Relaxed structures from a DFT study of these cases:
- a Ga dangling bond (backed by three N) with Si in place of the Ga near the interface of Si3N4 on the polar faces of GaN
- a Ga dangling bond (backed by three N) near the interface of Si3N4 on the polar faces of GaN

They can include metastable forms and reference structures, such as a clean host or a free molecule. Learned potentials proposed many of the starting structures, and made any amorphous part.

A periodic cell (Ga74H20N146Si51, charge +1, net moment 1 μB), relaxed in r2SCAN:
291
Lattice="11.4786 0 0 -0.4415 11.4701 0 -0.2932 -0.2245 23.9293" pbc="T T T"
H 7.24 10.303 0.027
N 10.158 1.23 0.448
N 0.031 6.628 0.546
N 9.181 4.403 0.689
N 6.991 1.966 0.804
N 3.838 2.713 0.841
N 0.76 3.566 0.839
N 6.129 4.98 0.765
N 2.166 8.857 0.834
N 10.537 9.635 0.786
N 4.301 11.091 0.784
N 1.684 0.432 0.851
N 3.056 5.777 0.87
N 8.302 7.355 0.931
N 5.264 8.079 0.898
N 7.415 10.404 1.016
Ga 8.736 2.499 1.249
Ga 10.133 7.839 1.347
Ga 9.23 10.972 1.316
Ga 6.527 0.273 1.45
Ga 0.4 1.679 1.359
Ga 5.69 3.172 1.409
Ga 10.948 4.875 1.418
Ga 4.752 6.262 1.413
Ga 1.782 7.03 1.364
Ga 0.839 10.181 1.385
Ga 3.373 0.901 1.455
Ga 2.582 4.085 1.463
Ga 7.843 5.56 1.459
Ga 3.916 9.338 1.494
Ga 6.997 8.614 1.562
N 0.354 1.743 3.342
N 8.794 2.506 3.273
N 10.965 4.835 3.342
N 10.104 7.848 3.314
N 9.218 10.937 3.301
N 6.532 0.198 3.408
N 3.474 0.949 3.409
N 5.653 3.262 3.374
N 2.57 4.003 3.41
N 7.873 5.551 3.383
N 4.814 6.319 3.388
N 1.692 7.091 3.355
N 3.908 9.365 3.416
N 0.812 10.122 3.365
N 7.001 8.614 3.469
Ga 1.682 0.45 3.978
Ga 10.087 1.237 3.985
Ga 7.012 1.998 3.958
Ga 3.901 2.736 4.025
Ga 0.802 3.513 3.99
Ga 9.209 4.268 3.979
Ga 6.1 5.032 4.019
Ga 3.024 5.809 3.978
Ga -0.053 6.605 4.013
Ga 8.35 7.336 4.016
Ga 2.121 8.863 4.02
Ga 10.528 9.648 3.974
Ga 7.455 10.428 4.007
Ga 5.228 8.085 4.058
Ga 4.343 11.158 4.056
N 7.008 1.989 5.939
N 9.213 4.275 5.939
N 10.526 9.65 5.944
N 1.689 0.457 5.96
N 10.089 1.223 5.957
N 3.903 2.745 5.983
N 0.81 3.516 5.953
N 6.114 5.035 5.966
N 3.021 5.809 5.951
N -0.067 6.586 5.967
N 8.342 7.347 5.963
N 5.226 8.099 5.997
N 2.129 8.879 5.975
N 7.454 10.417 5.967
N 4.342 11.162 6.005
Ga 6.558 0.21 6.599
Ga 3.446 0.968 6.614
Ga 0.378 1.734 6.589
Ga 8.763 2.493 6.584
Ga 5.675 3.246 6.59
Ga 2.58 4.028 6.59
Ga 10.977 4.793 6.58
Ga 7.882 5.556 6.561
Ga 4.784 6.303 6.598
Ga 1.712 7.089 6.591
Ga 10.101 7.88 6.6
Ga 7.003 8.627 6.577
Ga 3.894 9.373 6.612
Ga 0.807 10.152 6.613
Ga 9.214 10.913 6.61
N 5.672 3.237 8.548
N 10.992 4.792 8.544
N 7.88 5.567 8.503
N 1.717 7.095 8.539
N 6.997 8.633 8.527
N 6.544 0.197 8.57
N 3.44 0.972 8.584
N 0.387 1.733 8.572
N 8.768 2.494 8.555
N 2.579 4.021 8.563
N 4.788 6.291 8.552
N 10.11 7.907 8.557
N 3.89 9.362 8.556
N 0.813 10.157 8.601
N 9.217 10.919 8.59
Ga 9.203 4.307 9.124
Ga -0.051 6.603 9.135
Ga 8.333 7.357 9.119
Ga 5.233 8.087 9.141
Ga 1.696 0.456 9.241
Ga 10.102 1.233 9.174
Ga 6.996 1.979 9.187
Ga 3.905 2.754 9.214
Ga 0.831 3.514 9.186
Ga 6.128 5.021 9.156
Ga 3.013 5.806 9.196
Ga 2.134 8.866 9.223
Ga 7.441 10.402 9.192
Ga 4.314 11.144 9.178
Ga 10.545 9.677 9.286
N 8.344 7.378 11.036
N 9.203 4.338 11.051
N 6.142 4.984 11.111
N 2.988 5.789 11.146
N -0.052 6.609 11.058
N 5.24 8.056 11.08
N 4.247 11.111 11.12
N 10.216 1.277 11.189
N 7.028 1.957 11.161
N 3.909 2.754 11.172
N 0.801 3.404 11.25
N 2.131 8.858 11.185
N 7.445 10.418 11.168
N 1.604 0.532 11.291
N 10.554 9.736 11.328
Ga 6.466 0.162 11.721
Ga 8.795 2.575 11.707
Ga 10.954 4.853 11.661
Ga 7.868 5.626 11.72
Ga 4.793 6.252 11.706
Ga 10.091 7.879 11.734
Ga 7.001 8.593 11.705
Si 0.372 1.735 11.758
Ga 5.687 3.216 11.781
Ga 1.674 7.057 11.821
Ga 3.925 9.29 11.761
Ga 3.472 0.984 11.883
Ga 2.625 4.036 11.933
Ga 9.147 10.99 11.905
Ga 0.901 10.097 12.042
H 3.636 1.083 13.45
N 6.101 0.013 13.552
N 8.973 2.94 13.552
N 10.803 5.191 13.583
N 8.085 5.768 13.633
N 5.01 6.101 13.599
N 9.998 7.811 13.628
N 6.985 8.278 13.59
N 1.403 7.125 13.737
N 4.057 8.684 13.744
N 2.953 4.269 13.794
N 9.039 -0.017 13.929
N 5.583 3.125 13.871
H -0.011 4.522 14.011
N 1.559 9.812 13.954
H 6.553 3.384 14.094
Si 9.158 4.569 14.084
H 4.26 9.617 14.136
Si 8.401 7.414 14.154
Si 5.495 7.609 14.196
Si -0.215 6.832 14.269
Si 4.558 4.648 14.359
H 0.465 2.619 14.451
Si 2.384 8.33 14.485
H 9.328 10.954 14.495
Si 5.628 1.334 14.609
Si 6.963 11.161 14.616
Si 8.848 1.707 14.718
N 0.551 3.38 15.124
N 7.277 1.364 15.289
Si 2.175 3.893 15.262
Si 0.887 10.589 15.252
N 1.508 0.802 15.478
N 9.209 4.314 15.747
N 10.664 10.63 15.68
N 3.366 2.727 15.839
N 4.661 0.455 15.902
N 10.106 1.823 15.907
N 5.692 7.641 15.904
N 8.469 7.85 15.856
N 6.591 10.164 15.923
N -0.389 6.778 16.013
N 4.705 4.823 16.085
Si 10.621 3.446 16.171
N 2.8 8.034 16.168
Si -0.105 0.788 16.293
Si 3.014 1.166 16.268
H 9.043 5.095 16.368
N 1.948 5.243 16.384
Si 7.038 8.577 16.446
Si 9.804 7.572 16.902
Si 4.373 7.916 16.902
N 1.292 10.027 16.889
Si 5.274 10.855 16.924
Si 4.534 3.33 16.982
H 6.437 2.069 17.083
Si 3.44 5.383 17.2
Si 0.501 5.741 17.154
Si -0.363 10.182 17.304
N 4.246 9.568 17.524
N 11.083 4.193 17.608
Si 2.51 9.161 17.605
N 5.692 2.355 17.723
H 6.812 6.032 17.837
N 2.582 1.341 17.914
N 10.305 8.9 17.943
N -0.143 0.301 18.006
N 9.398 6.417 18.087
N 4.058 6.687 18.098
N 6.85 0.111 18.174
N 3.485 3.989 18.191
N 7.084 8.758 18.154
H 2.059 0.592 18.342
N 0.607 6.735 18.586
H 8.728 2.127 18.686
Si 7.926 5.976 18.797
Si 2.668 2.715 18.934
Si 7.37 10.351 18.886
N 9.648 2.191 19.115
Si 10.063 3.872 19.052
Si 5.904 1.264 19.158
N 8.356 4.41 19.336
N 2.104 8.841 19.334
Si 10.362 0.671 19.425
Si 10.568 6.498 19.374
N 8.979 10.659 19.503
Si 10.109 9.283 19.649
Si 6.502 8.112 19.723
Si 4.277 6.263 19.827
Si 1.606 7.256 19.943
N 4.975 -0.083 19.953
N 1.302 3.014 19.968
N 3.824 2.28 20.104
N 10.932 4.962 20.073
N 5.427 4.887 20.163
N 7.499 6.847 20.248
N 2.566 5.848 20.271
N 9.898 7.756 20.318
N 4.893 7.911 20.271
N 6.64 9.742 20.321
N 6.403 2.459 20.373
Si 7.117 4.024 20.44
N 2.141 0.309 20.506
Si 1.128 4.641 20.615
N -0.029 9.878 20.6
Si 1.716 10.054 20.587
Si 3.775 0.725 20.798
Si 4.896 3.354 20.754
Si 4.779 9.723 20.808
N 10.988 0.925 21.139
Si 1.129 1.586 21.059
H -0.39 10.689 21.119
Si 8.694 7.36 21.474
H 0.164 8.222 21.521
N 0.705 7.358 21.561
N 3.135 9.866 21.68
Si 7.26 10.083 21.922
N 8.363 0.275 22.149
N 7.362 4.294 22.177
N 0.774 4.821 22.324
N 8.206 8.735 22.324
N 4.513 3.628 22.411
N 9.548 6.016 22.365
N 5.528 10.135 22.409
H 7.559 0.818 22.489
N 4.076 0.931 22.474
Si 9.801 1.251 22.502
N 1.673 2.29 22.542
N 10.119 3.026 22.523
H 5.49 6.114 22.562
Si -0.162 6.23 22.65
Si 8.968 4.388 22.84
Si 5.783 4.717 22.943
Si 3.426 2.398 23.049
Si 0.379 3.344 23.045
Si 4.05 10.819 22.962
H 1.932 8.632 23.741
H 10.172 9.394 23.693
H 7.954 7.287 23.849
H 5.01 7.911 23.807

A periodic cell (Ga74H20N146Si51, charge +2), relaxed in r2SCAN:
291
Lattice="11.4786 0 0 -0.4415 11.4701 0 -0.2932 -0.2245 23.9293" pbc="T T T"
H 7.242 10.304 0.028
N 10.158 1.232 0.451
N 0.031 6.629 0.546
N 9.182 4.404 0.691
N 6.992 1.968 0.809
N 3.838 2.714 0.843
N 0.76 3.566 0.842
N 6.127 4.982 0.762
N 2.166 8.86 0.834
N 10.537 9.637 0.787
N 4.301 11.093 0.785
N 1.684 0.436 0.862
N 3.055 5.777 0.877
N 8.302 7.357 0.929
N 5.264 8.081 0.895
N 7.416 10.405 1.018
Ga 8.738 2.5 1.245
Ga 10.132 7.84 1.339
Ga 9.23 10.974 1.313
Ga 6.527 0.274 1.444
Ga 0.398 1.683 1.359
Ga 5.69 3.175 1.403
Ga 10.949 4.878 1.416
Ga 4.753 6.264 1.407
Ga 1.781 7.032 1.358
Ga 0.839 10.182 1.384
Ga 3.375 0.903 1.454
Ga 2.581 4.085 1.461
Ga 7.842 5.562 1.453
Ga 3.917 9.339 1.489
Ga 6.997 8.615 1.557
N 8.795 2.506 3.278
N 10.966 4.836 3.346
N 10.103 7.85 3.311
N 9.218 10.94 3.304
N 6.532 0.199 3.406
N 3.474 0.95 3.414
N 0.353 1.745 3.352
N 5.654 3.264 3.372
N 2.569 4.005 3.414
N 7.873 5.553 3.381
N 4.816 6.321 3.385
N 1.692 7.094 3.353
N 3.909 9.366 3.414
N 0.813 10.124 3.369
N 7.001 8.615 3.467
Ga 7.01 1.998 3.948
Ga 1.682 0.451 3.972
Ga 10.086 1.238 3.982
Ga 3.903 2.738 4.017
Ga 0.802 3.516 3.987
Ga 9.206 4.271 3.97
Ga 6.101 5.034 4.012
Ga 3.026 5.813 3.966
Ga -0.052 6.609 4.005
Ga 8.35 7.338 4.008
Ga 2.124 8.863 4.012
Ga 10.527 9.647 3.965
Ga 7.453 10.429 3.999
Ga 4.346 11.157 4.048
Ga 5.229 8.086 4.051
N 7.007 1.989 5.936
N 9.211 4.279 5.936
N 3.024 5.813 5.946
N 10.526 9.65 5.941
N 1.689 0.459 5.976
N 10.09 1.225 5.974
N 3.906 2.747 5.98
N 0.81 3.517 5.969
N 6.113 5.037 5.963
N -0.066 6.591 5.964
N 8.342 7.349 5.96
N 5.226 8.1 5.995
N 2.132 8.878 5.972
N 7.453 10.417 5.964
N 4.346 11.161 6.003
Ga 6.56 0.211 6.592
Ga 3.459 0.97 6.597
Ga 0.378 1.734 6.574
Ga 8.755 2.501 6.568
Ga 5.678 3.25 6.582
Ga 2.592 4.034 6.571
Ga 10.97 4.804 6.562
Ga 7.879 5.561 6.553
Ga 4.786 6.306 6.591
Ga 1.715 7.089 6.583
Ga 10.099 7.88 6.593
Ga 7.002 8.627 6.57
Ga 3.896 9.373 6.606
Ga 0.807 10.142 6.596
Ga 9.211 10.904 6.596
N 8.758 2.502 8.55
N 5.672 3.241 8.545
N 10.983 4.806 8.536
N 7.879 5.57 8.499
N 4.791 6.294 8.549
N 1.719 7.094 8.536
N 6.997 8.633 8.525
N 6.548 0.198 8.569
N 3.456 0.974 8.578
N 0.385 1.736 8.645
N 2.593 4.027 8.556
N 10.109 7.91 8.556
N 3.891 9.363 8.555
N 0.812 10.143 8.597
N 9.214 10.908 8.587
Ga 10.054 1.221 9.118
Ga 0.84 3.564 9.114
Ga 9.196 4.315 9.119
Ga -0.05 6.616 9.131
Ga 8.331 7.358 9.116
Ga 5.235 8.088 9.138
Ga 1.733 0.423 9.173
Ga 6.986 1.98 9.185
Ga 3.913 2.758 9.212
Ga 6.129 5.024 9.153
Ga 3.022 5.816 9.193
Ga 2.142 8.858 9.222
Ga 7.435 10.396 9.193
Ga 4.326 11.138 9.177
Ga 10.543 9.672 9.287
N 9.203 4.339 11.044
N 8.345 7.378 11.032
N 6.142 4.984 11.109
N 2.99 5.786 11.143
N -0.047 6.608 11.054
N 5.239 8.058 11.078
N 4.247 11.113 11.119
N 10.219 1.274 11.204
N 7.033 1.958 11.159
N 3.914 2.751 11.171
N 2.132 8.858 11.184
N 7.447 10.42 11.169
N 1.597 0.537 11.309
Si 0.385 1.738 11.312
N 0.801 3.401 11.267
N 10.555 9.736 11.331
Ga 6.469 0.163 11.726
Ga 8.782 2.591 11.714
Ga 10.938 4.868 11.665
Ga 7.863 5.631 11.723
Ga 4.797 6.256 11.709
Ga 10.088 7.872 11.736
Ga 7 8.591 11.707
Ga 5.694 3.219 11.787
Ga 1.678 7.053 11.825
Ga 3.927 9.291 11.768
Ga 3.49 0.988 11.891
Ga 2.655 4.041 11.943
Ga 9.142 10.963 11.93
Ga 0.892 10.061 12.066
H 3.578 1.065 13.452
N 8.998 2.936 13.549
N 6.106 0.026 13.555
N 10.81 5.189 13.581
N 8.091 5.765 13.632
N 5.015 6.105 13.598
N 10.002 7.809 13.626
N 6.99 8.278 13.589
N 1.406 7.126 13.736
N 4.059 8.688 13.744
N 2.96 4.275 13.795
N 9.05 -0.021 13.927
N 5.59 3.127 13.873
H -0.006 4.513 14.007
N 1.556 9.811 13.954
H 6.558 3.391 14.097
Si 9.166 4.569 14.088
H 4.261 9.62 14.143
Si 8.404 7.414 14.159
Si 5.499 7.612 14.2
Si -0.21 6.832 14.275
Si 4.566 4.654 14.365
H 0.506 2.569 14.525
Si 2.389 8.328 14.49
H 9.334 10.95 14.506
Si 5.646 1.342 14.626
Si 6.969 11.16 14.618
Si 8.858 1.71 14.724
N 0.559 3.387 15.12
N 7.292 1.365 15.293
Si 2.183 3.904 15.268
Si 0.885 10.589 15.256
N 1.503 0.807 15.462
N 9.214 4.309 15.747
N 10.665 10.627 15.684
N 3.369 2.73 15.834
N 4.667 0.46 15.9
N 10.12 1.824 15.902
N 5.694 7.644 15.905
N 8.471 7.851 15.857
N 6.595 10.165 15.922
N -0.387 6.778 16.013
N 4.708 4.825 16.087
Si 10.629 3.448 16.177
N 2.802 8.037 16.168
Si -0.105 0.782 16.307
Si 3.015 1.17 16.264
H 9.037 5.085 16.373
N 1.951 5.252 16.381
Si 7.042 8.578 16.451
Si 9.805 7.57 16.906
Si 4.376 7.919 16.905
N 1.297 10.034 16.888
Si 5.278 10.857 16.93
Si 4.535 3.332 16.985
H 6.449 2.081 17.096
Si 3.442 5.387 17.205
Si 0.504 5.744 17.159
Si -0.359 10.177 17.31
N 4.248 9.571 17.522
N 11.09 4.195 17.61
Si 2.513 9.165 17.61
N 5.693 2.358 17.725
H 6.816 6.03 17.836
N 2.576 1.344 17.905
N 10.308 8.898 17.945
N -0.139 0.297 18.011
N 9.401 6.413 18.087
N 4.06 6.69 18.1
N 6.85 0.113 18.175
N 3.482 3.99 18.188
N 7.085 8.759 18.156
H 2.071 0.589 18.344
N 0.609 6.738 18.587
H 8.718 2.13 18.717
Si 7.928 5.974 18.799
Si 2.668 2.715 18.934
Si 7.37 10.352 18.889
N 9.653 2.192 19.11
Si 10.065 3.872 19.056
Si 5.9 1.264 19.163
N 8.359 4.409 19.339
N 2.105 8.844 19.334
Si 10.363 0.671 19.431
Si 10.57 6.498 19.377
N 8.98 10.66 19.503
Si 6.504 8.113 19.726
Si 10.109 9.282 19.654
Si 4.279 6.264 19.831
Si 1.608 7.258 19.945
N 4.974 -0.087 19.953
N 1.307 3.014 19.971
N 3.834 2.274 20.093
N 10.936 4.963 20.074
N 5.428 4.886 20.162
N 7.5 6.846 20.249
N 2.568 5.849 20.271
N 9.898 7.755 20.319
N 4.894 7.912 20.273
N 6.641 9.742 20.324
N 6.407 2.458 20.375
Si 7.118 4.023 20.442
N 2.141 0.311 20.503
Si 1.132 4.642 20.618
N -0.029 9.878 20.602
Si 1.716 10.055 20.589
Si 3.775 0.723 20.797
Si 4.897 3.353 20.753
Si 4.78 9.721 20.811
N 10.989 0.924 21.141
Si 1.13 1.586 21.06
H -0.39 10.688 21.122
Si 8.694 7.359 21.476
H 0.165 8.223 21.521
N 0.706 7.358 21.56
N 3.135 9.867 21.682
Si 7.26 10.083 21.924
N 8.364 0.275 22.151
N 7.361 4.295 22.178
N 0.777 4.821 22.326
N 8.206 8.734 22.327
N 4.51 3.628 22.409
N 9.549 6.016 22.366
N 5.529 10.136 22.412
H 7.559 0.821 22.482
N 4.075 0.932 22.473
Si 9.801 1.252 22.502
N 1.672 2.289 22.545
N 10.119 3.026 22.525
H 5.486 6.116 22.56
Si -0.161 6.229 22.649
Si 8.968 4.389 22.839
Si 5.781 4.719 22.938
Si 3.426 2.398 23.048
Si 0.379 3.345 23.046
Si 4.05 10.82 22.962
H 1.931 8.636 23.74
H 10.174 9.399 23.695
H 7.952 7.292 23.847
H 5.011 7.914 23.805

A periodic cell (Ga74H20N146Si51, charge +2), relaxed in HSE06:
291
Lattice="11.4786 0 0 -0.4415 11.4701 0 -0.2932 -0.2245 23.9293" pbc="T T T"
H 7.247 10.305 0.029
N 10.16 1.232 0.453
N 0.028 6.63 0.54
N 9.183 4.405 0.688
N 6.994 1.968 0.831
N 3.839 2.714 0.84
N 0.761 3.566 0.839
N 6.128 4.982 0.758
N 2.164 8.861 0.842
N 10.537 9.639 0.797
N 4.303 11.091 0.779
N 1.684 0.436 0.886
N 3.054 5.777 0.899
N 8.304 7.359 0.93
N 5.265 8.082 0.904
N 7.417 10.404 1.018
Ga 8.741 2.502 1.247
Ga 10.132 7.84 1.344
Ga 9.229 10.975 1.319
Ga 6.528 0.271 1.447
Ga 0.399 1.686 1.362
Ga 5.689 3.178 1.404
Ga 10.951 4.878 1.411
Ga 7.843 5.563 1.45
Ga 4.755 6.264 1.41
Ga 1.778 7.033 1.36
Ga 0.838 10.182 1.396
Ga 3.38 0.903 1.454
Ga 2.58 4.081 1.463
Ga 3.916 9.34 1.493
Ga 6.999 8.616 1.561
N 8.798 2.507 3.282
N 10.967 4.836 3.343
N 10.104 7.849 3.316
N 9.219 10.941 3.31
N 6.533 0.196 3.409
N 3.477 0.95 3.416
N 0.352 1.747 3.357
N 5.653 3.266 3.374
N 2.568 4.002 3.417
N 7.874 5.553 3.379
N 4.818 6.321 3.389
N 1.69 7.094 3.356
N 3.91 9.366 3.418
N 0.813 10.124 3.38
N 7.003 8.616 3.471
Ga 7.01 1.998 3.944
Ga 1.683 0.453 3.971
Ga 10.087 1.239 3.988
Ga 3.904 2.737 4.018
Ga 0.801 3.517 3.99
Ga 9.207 4.273 3.97
Ga 6.102 5.034 4.013
Ga 3.026 5.813 3.962
Ga -0.053 6.608 4.007
Ga 8.35 7.336 4.01
Ga 2.125 8.862 4.016
Ga 10.527 9.646 3.97
Ga 7.453 10.428 4.003
Ga 5.23 8.086 4.053
Ga 4.347 11.156 4.051
N 7.007 1.988 5.935
N 9.211 4.279 5.937
N 3.024 5.812 5.945
N 10.526 9.648 5.944
N 1.689 0.46 5.983
N 10.092 1.224 5.983
N 3.907 2.745 5.981
N 0.81 3.515 5.976
N 6.115 5.036 5.965
N -0.066 6.59 5.965
N 8.343 7.348 5.963
N 5.227 8.1 5.997
N 2.133 8.876 5.975
N 7.454 10.416 5.968
N 4.346 11.159 6.006
Ga 6.561 0.21 6.592
Ga 3.461 0.969 6.598
Ga 0.379 1.734 6.579
Ga 8.754 2.502 6.567
Ga 5.679 3.249 6.581
Ga 2.594 4.034 6.57
Ga 10.969 4.805 6.563
Ga 7.879 5.56 6.554
Ga 4.786 6.305 6.59
Ga 1.715 7.087 6.583
Ga 10.099 7.878 6.595
Ga 7.002 8.626 6.572
Ga 3.897 9.371 6.607
Ga 0.807 10.14 6.596
Ga 9.21 10.902 6.598
N 8.756 2.503 8.548
N 5.672 3.24 8.545
N 10.982 4.806 8.536
N 7.879 5.568 8.501
N 4.791 6.293 8.549
N 1.719 7.09 8.537
N 6.997 8.632 8.527
N 6.551 0.197 8.57
N 3.459 0.972 8.578
N 2.595 4.027 8.554
N 10.108 7.909 8.558
N 3.892 9.361 8.557
N 0.812 10.139 8.595
N 9.213 10.905 8.588
N 0.386 1.735 8.685
Ga 10.043 1.217 9.117
Ga 0.844 3.575 9.116
Ga 9.196 4.314 9.119
Ga -0.051 6.616 9.132
Ga 8.33 7.356 9.117
Ga 5.235 8.085 9.139
Ga 1.742 0.411 9.174
Ga 6.985 1.98 9.185
Ga 3.913 2.756 9.209
Ga 6.128 5.023 9.154
Ga 3.023 5.815 9.193
Ga 2.142 8.854 9.22
Ga 7.434 10.393 9.195
Ga 4.329 11.136 9.177
Ga 10.543 9.67 9.288
N 9.203 4.337 11.045
N 8.343 7.376 11.034
N 6.143 4.981 11.109
N 2.989 5.784 11.145
N -0.05 6.605 11.055
N 5.239 8.054 11.08
N 4.25 11.108 11.12
N 10.216 1.273 11.193
Si 0.386 1.736 11.241
N 7.033 1.957 11.158
N 3.913 2.75 11.169
N 2.13 8.857 11.183
N 7.447 10.418 11.173
N 1.595 0.535 11.29
N 0.801 3.401 11.25
N 10.554 9.735 11.333
Ga 6.469 0.163 11.728
Ga 8.784 2.589 11.712
Ga 10.938 4.864 11.664
Ga 7.864 5.628 11.723
Ga 4.797 6.251 11.711
Ga 10.086 7.869 11.738
Ga 6.999 8.586 11.71
Ga 5.692 3.217 11.787
Ga 1.676 7.052 11.825
Ga 3.926 9.285 11.765
Ga 3.488 0.985 11.881
Ga 2.654 4.037 11.941
Ga 9.143 10.967 11.927
Ga 0.891 10.061 12.061
H 3.568 1.061 13.449
N 8.997 2.934 13.547
N 6.111 0.041 13.558
N 10.815 5.182 13.581
N 8.095 5.757 13.63
N 5.017 6.094 13.6
N 9.996 7.798 13.627
N 6.986 8.265 13.59
N 1.399 7.132 13.735
N 4.055 8.68 13.742
N 2.956 4.274 13.796
N 9.049 -0.012 13.931
N 5.585 3.122 13.878
H -0.007 4.507 14.011
N 1.553 9.812 13.953
H 6.551 3.389 14.102
Si 9.172 4.565 14.083
H 4.261 9.607 14.143
Si 8.4 7.404 14.16
Si 5.495 7.603 14.199
Si -0.215 6.827 14.273
Si 4.558 4.646 14.369
H 0.521 2.557 14.549
Si 2.385 8.331 14.489
H 9.331 10.963 14.51
Si 5.648 1.349 14.632
Si 6.968 11.173 14.623
Si 8.861 1.716 14.727
N 0.565 3.385 15.126
N 7.295 1.37 15.298
Si 2.185 3.91 15.274
Si 0.89 10.591 15.259
N 1.509 0.807 15.469
N 9.219 4.303 15.741
N 10.671 10.634 15.683
N 3.37 2.736 15.834
N 4.669 0.471 15.9
N 10.13 1.826 15.898
N 5.692 7.645 15.903
N 8.467 7.846 15.857
N 6.593 10.169 15.92
N -0.394 6.773 16.011
N 4.697 4.826 16.09
Si 10.633 3.449 16.174
N 2.801 8.04 16.167
Si -0.096 0.784 16.308
Si 3.018 1.175 16.266
H 9.039 5.075 16.369
N 1.945 5.253 16.388
Si 7.038 8.581 16.444
Si 9.803 7.568 16.904
Si 4.376 7.923 16.903
N 1.296 10.033 16.886
Si 5.279 10.862 16.928
Si 4.528 3.334 16.988
H 6.435 2.071 17.095
Si 3.436 5.39 17.207
Si 0.493 5.744 17.16
Si -0.359 10.179 17.307
N 4.244 9.575 17.512
N 11.083 4.201 17.609
Si 2.513 9.163 17.603
N 5.681 2.352 17.722
H 6.816 6.039 17.841
N 2.573 1.353 17.904
N 10.306 8.897 17.938
N -0.138 0.297 18.009
N 9.404 6.412 18.088
N 4.057 6.694 18.099
N 6.837 0.116 18.174
N 3.484 3.995 18.194
N 7.081 8.765 18.151
H 2.068 0.598 18.341
N 0.605 6.741 18.582
H 8.711 2.141 18.767
Si 7.932 5.979 18.801
Si 2.675 2.715 18.938
Si 7.364 10.358 18.882
N 9.664 2.199 19.109
Si 10.067 3.88 19.053
Si 5.883 1.272 19.162
N 8.362 4.415 19.343
N 2.108 8.843 19.327
Si 10.367 0.674 19.429
Si 10.571 6.503 19.378
N 8.978 10.665 19.492
Si 10.105 9.287 19.642
Si 6.504 8.116 19.72
Si 4.279 6.268 19.826
Si 1.605 7.258 19.935
N 4.977 -0.089 19.953
N 1.318 3.021 19.977
N 3.848 2.263 20.085
N 10.942 4.967 20.072
N 5.427 4.891 20.171
N 7.499 6.849 20.247
N 2.567 5.854 20.266
N 9.893 7.763 20.316
N 4.896 7.916 20.265
N 6.642 9.744 20.318
N 6.408 2.468 20.368
Si 7.114 4.036 20.441
N 2.14 0.314 20.496
Si 1.136 4.651 20.616
N -0.026 9.882 20.583
Si 1.718 10.057 20.575
Si 3.775 0.713 20.8
Si 4.901 3.35 20.754
Si 4.783 9.727 20.804
N 10.993 0.925 21.142
Si 1.134 1.591 21.058
H -0.385 10.691 21.105
N 0.695 7.353 21.541
Si 8.691 7.362 21.471
H 0.149 8.213 21.493
N 3.139 9.881 21.668
Si 7.264 10.081 21.918
N 8.374 0.268 22.153
N 7.362 4.296 22.177
N 0.776 4.822 22.324
N 8.2 8.73 22.325
N 4.512 3.622 22.408
N 9.546 6.016 22.36
N 5.531 10.137 22.403
H 7.566 0.819 22.46
N 4.072 0.931 22.474
Si 9.807 1.25 22.506
N 1.674 2.29 22.544
N 10.121 3.024 22.528
H 5.48 6.11 22.555
Si -0.168 6.226 22.639
Si 8.969 4.389 22.838
Si 5.781 4.715 22.933
Si 3.425 2.397 23.046
Si 0.378 3.345 23.043
Si 4.054 10.821 22.955
H 10.177 9.401 23.707
H 5.014 7.915 23.815
H 1.927 8.642 23.751
H 7.958 7.298 23.851
